Simulation summary

- GaEu (C2/m): HISS total magnetic moment per atom 3.55 μB per atom
- SnHfS3Te (Cm), V_S (q = 0) defect (site 6 of 6), 24-atom simulation cell, with respect to the elemental phases: HSE06+D3(BJ) (remark: doubtful: it includes the strain energy of another functional's geometry) formation energy E_f 5.12 eV
- Ga3InTe2Se2 (Cm), 2D sheet, 1L: GW (G0W0@r2SCAN) theoretical minimum direct band gap 2.282 eV
- CaGa4 (I4/mmm), (100) surface, 10.8 Å film: HSE06 hybrid DFT (remark: doubtful) near-Fermi-level density of states (DOS, window half-width ≈ 0.2 eV) 0.301 states/eV per atom
- Mo3SnS6Se2 (P3m1), Al substituting for Sn, 1 in 4: BEEF-vdW (remark: doubtful: it includes the strain energy of another functional's geometry) substitution energy E_sub -2.08 eV
- PdCo3Fe4 (1 0 0) surface (I4/mmm), 5.8 Å thick film: HISS (remark: doubtful: it includes the strain energy of another functional's geometry) surface energy σ 1.90 J m-2
- Zn2CoMn (1 0 0) surface (I4/mmm), 5.5 Å thick film: DFT-LDA work function Φ 4.00 eV
- Pt5Rh (1 1 0) surface (P4/mmm), 7.8 Å thick film: PET-MAD-S 1.6 (machine-learned potential) surface energy σ 2.04 J m-2